Computed values

Ziman's formula (on r2SCAN's electron-phonon coupling, with PBEsol's spin-orbit correction) gives TaV4Tc3 in Im-3m (spin-orbit: if heavy) a temperature coefficient of the phonon-limited resistivity at 300 K (r2SCAN, with any spin-orbit correction) of 0.393 % per K.
Ziman's formula (on r2SCAN's electron-phonon coupling, with PBEsol's spin-orbit correction) predicts that La4GeTe3 in I4/mmm (spin-orbit: if heavy) has a temperature coefficient of the phonon-limited resistivity at 300 K (r2SCAN, with any spin-orbit correction) of 0.347 % per K.
Ziman's formula (on r2SCAN's electron-phonon coupling, with PBEsol's spin-orbit correction) predicts that B2 MgTl in Pm-3m has a temperature coefficient of the phonon-limited resistivity at 300 K (r2SCAN, with any spin-orbit correction) of 0.339 % per K.
Ziman's formula (on r2SCAN's electron-phonon coupling, with PBEsol's spin-orbit correction) predicts that SrTa7O9 in P4/mmm, #123 has a temperature coefficient of the phonon-limited resistivity at 300 K (r2SCAN, with any spin-orbit correction) of 0.396 % per K.
Ziman's formula (on r2SCAN's electron-phonon coupling, with PBEsol's spin-orbit correction) gives Hf6N in P-31m, #162 a temperature coefficient of the phonon-limited resistivity at 300 K (r2SCAN, with any spin-orbit correction) of 0.358 % per K.
Ziman's formula (on r2SCAN's electron-phonon coupling, with PBEsol's spin-orbit correction) gives α-pentatantalum trisilicide a temperature coefficient of the phonon-limited resistivity at 300 K (r2SCAN, with any spin-orbit correction) of 0.373 % per K.
Ziman's formula (on r2SCAN's electron-phonon coupling, with PBEsol's spin-orbit correction) gives ScHf3 in P63/mmc, #194 a temperature coefficient of the phonon-limited resistivity at 300 K (r2SCAN, with any spin-orbit correction) of 0.351 % per K.
Ziman's formula (on r2SCAN's electron-phonon coupling, with PBEsol's spin-orbit correction) gives Ni3InSn2 in P6/mmm, #191 a temperature coefficient of the phonon-limited resistivity at 300 K (r2SCAN, with any spin-orbit correction) of 0.361 % per K.
Ziman's formula (on r2SCAN's electron-phonon coupling, with PBEsol's spin-orbit correction) gives Sc2SbSe in Pmmn, #59 a temperature coefficient of the phonon-limited resistivity at 300 K (r2SCAN, with any spin-orbit correction) of 0.374 % per K.
Ziman's formula (on r2SCAN's electron-phonon coupling, with PBEsol's spin-orbit correction) predicts that TaTc in Pm-3m has a temperature coefficient of the phonon-limited resistivity at 300 K (r2SCAN, with any spin-orbit correction) of 0.378 % per K.
Ziman's formula (on r2SCAN's electron-phonon coupling, with PBEsol's spin-orbit correction) gives BaPt2 in Fd-3m a temperature coefficient of the phonon-limited resistivity at 300 K (r2SCAN, with any spin-orbit correction) of 0.342 % per K.
Ziman's formula (on r2SCAN's electron-phonon coupling, with PBEsol's spin-orbit correction) predicts that HfTi2Al5 in I4/mmm, #139 has a temperature coefficient of the phonon-limited resistivity at 300 K (r2SCAN, with any spin-orbit correction) of 0.402 % per K.
Ziman's formula (on r2SCAN's electron-phonon coupling, with PBEsol's spin-orbit correction) predicts that Ta3Cu2 in I4/mmm, #139 has a temperature coefficient of the phonon-limited resistivity at 300 K (r2SCAN, with any spin-orbit correction) of 0.355 % per K.
Ziman's formula (on r2SCAN's electron-phonon coupling, with PBEsol's spin-orbit correction) gives LiCaPb in P-6m2, #187 a temperature coefficient of the phonon-limited resistivity at 300 K (r2SCAN, with any spin-orbit correction) of 0.356 % per K.
Ziman's formula (on r2SCAN's electron-phonon coupling, with PBEsol's spin-orbit correction) gives Y3Pd2Au3 in P4/mmm (spin-orbit: if heavy) a temperature coefficient of the phonon-limited resistivity at 300 K (r2SCAN, with any spin-orbit correction) of 0.345 % per K.
Ziman's formula (on r2SCAN's electron-phonon coupling, with PBEsol's spin-orbit correction) predicts that Hf3SiN in Cmcm has a temperature coefficient of the phonon-limited resistivity at 300 K (r2SCAN, with any spin-orbit correction) of 0.397 % per K.
Ziman's formula (on r2SCAN's electron-phonon coupling, with PBEsol's spin-orbit correction) predicts that TaRhGa in P-62m has a temperature coefficient of the phonon-limited resistivity at 300 K (r2SCAN, with any spin-orbit correction) of 0.358 % per K.
Ziman's formula (on r2SCAN's electron-phonon coupling, with PBEsol's spin-orbit correction) predicts that BaIr2B2 in I4/mmm, #139 has a temperature coefficient of the phonon-limited resistivity at 300 K (r2SCAN, with any spin-orbit correction) of 0.425 % per K.
Ziman's formula (on r2SCAN's electron-phonon coupling, with PBEsol's spin-orbit correction) gives BiSc4Te3 in R3m (spin-orbit: if heavy) a temperature coefficient of the phonon-limited resistivity at 300 K (r2SCAN, with any spin-orbit correction) of 0.356 % per K.
Ziman's formula (on r2SCAN's electron-phonon coupling, with PBEsol's spin-orbit correction) predicts that Sc3SbTe2 in R-3m, #166 (spin-orbit: if heavy) has a temperature coefficient of the phonon-limited resistivity at 300 K (r2SCAN, with any spin-orbit correction) of 0.363 % per K.
Ziman's formula (on r2SCAN's electron-phonon coupling, with PBEsol's spin-orbit correction) predicts that InSn2S4 in R-3m, #166 (spin-orbit: if heavy) has a temperature coefficient of the phonon-limited resistivity at 300 K (r2SCAN, with any spin-orbit correction) of 0.355 % per K.
Ziman's formula (on r2SCAN's electron-phonon coupling, with PBEsol's spin-orbit correction) gives LiMgIrIn in F-43m (spin-orbit: if heavy) a temperature coefficient of the phonon-limited resistivity at 300 K (r2SCAN, with any spin-orbit correction) of 0.364 % per K.
Ziman's formula (on r2SCAN's electron-phonon coupling, with PBEsol's spin-orbit correction) gives Pt3Se4 in R-3m, #166 a temperature coefficient of the phonon-limited resistivity at 300 K (r2SCAN, with any spin-orbit correction) of 0.354 % per K.
Ziman's formula (on r2SCAN's electron-phonon coupling, with PBEsol's spin-orbit correction) predicts that YbPb in P4/mmm, #123 has a temperature coefficient of the phonon-limited resistivity at 300 K (r2SCAN, with any spin-orbit correction) of 0.338 % per K.
Ziman's formula (on r2SCAN's electron-phonon coupling, with PBEsol's spin-orbit correction) predicts that HfAg in P4/nmm, #129 has a temperature coefficient of the phonon-limited resistivity at 300 K (r2SCAN, with any spin-orbit correction) of 0.349 % per K.
Ziman's formula (on r2SCAN's electron-phonon coupling, with PBEsol's spin-orbit correction) predicts that ScHfN2 in I41/amd (spin-orbit: if heavy) has a temperature coefficient of the phonon-limited resistivity at 300 K (r2SCAN, with any spin-orbit correction) of 0.476 % per K.
Ziman's formula (on r2SCAN's electron-phonon coupling, with PBEsol's spin-orbit correction) gives Th2Pd in I4/mcm, #140 a temperature coefficient of the phonon-limited resistivity at 300 K (r2SCAN, with any spin-orbit correction) of 0.340 % per K.
Ziman's formula (on r2SCAN's electron-phonon coupling, with PBEsol's spin-orbit correction) predicts that HfNbC2 in R-3m, #166 has a temperature coefficient of the phonon-limited resistivity at 300 K (r2SCAN, with any spin-orbit correction) of 0.445 % per K.
Ziman's formula (on r2SCAN's electron-phonon coupling, with PBEsol's spin-orbit correction) predicts that CaHf3N4 in P63/mmc has a temperature coefficient of the phonon-limited resistivity at 300 K (r2SCAN, with any spin-orbit correction) of 0.413 % per K.
Ziman's formula (on r2SCAN's electron-phonon coupling, with PBEsol's spin-orbit correction) gives YPt2In in P63/mmc, #194 a temperature coefficient of the phonon-limited resistivity at 300 K (r2SCAN, with any spin-orbit correction) of 0.347 % per K.
Ziman's formula (on r2SCAN's electron-phonon coupling, with PBEsol's spin-orbit correction) predicts that Ti2PbSi3 in Pmmn, #59 has a temperature coefficient of the phonon-limited resistivity at 300 K (r2SCAN, with any spin-orbit correction) of 0.388 % per K.
Ziman's formula (on r2SCAN's electron-phonon coupling, with PBEsol's spin-orbit correction) gives Hf6C in R-3, #148 (spin-orbit: if heavy) a temperature coefficient of the phonon-limited resistivity at 300 K (r2SCAN, with any spin-orbit correction) of 0.360 % per K.